Simulation summary

formula, symmetry, system, experiment, method, result
SrPbS2O8, P-3m1, on the lattice of SrCaS2O8, -, HSE06+BSE, lowest direct exciton binding energy 1.151 eV; energy of the first bright exciton 4.730 eV; refractive index n at 589 nm with electron-hole interaction 1.845
RbYIn2Cl6, R3, -, -, HSE06+BSE, lowest direct exciton binding energy 0.958 eV; energy of the first bright exciton 3.538 eV; refractive index n at 589 nm with electron-hole interaction 2.106
ZrGeO4, I41/a, -, -, HSE06+BSE, lowest direct exciton binding energy 0.670 eV; energy of the first bright exciton 5.260 eV; refractive index n at 589 nm with electron-hole interaction 2.131
ZnTiF6, Fm-3m, -3% biaxial strain in the (001) plane, -, HSE06+BSE, lowest direct exciton binding energy 2.241 eV; energy of the first bright exciton 4.655 eV; refractive index n at 589 nm with electron-hole interaction 1.606
CaSiF6, R-3, -, -, HSE06+BSE, lowest direct exciton binding energy 2.167 eV; energy of the first bright exciton 8.598 eV; refractive index n at 589 nm with electron-hole interaction 1.441
Ba2ScTaO6, Fm-3m, on the lattice of Ba2FeTaO6, -, HSE06+BSE, lowest direct exciton binding energy 0.583 eV; refractive index n at 589 nm with electron-hole interaction 2.201
Mg2SiO4, I-42d, at 1.5 GPa, "Mg2SiO4 (forsterite) at ambient pressure: refractive index = 1.65 (at 589 nm, mean of principal indices)", HSE06+BSE, lowest direct exciton binding energy 0.794 eV; refractive index n at 589 nm with electron-hole interaction 1.717
KInCl4, I-4, -, -, G0W0+BSE, lowest direct exciton binding energy 1.552 eV; energy of the first bright exciton 5.390 eV; refractive index n at 589 nm with electron-hole interaction 1.630